Simulation summary

Within HSE06, AlNb4Mo5 in P4/mmm is found to have a density of states within about 0.2 eV of the Fermi level of 0.467 states/eV per atom.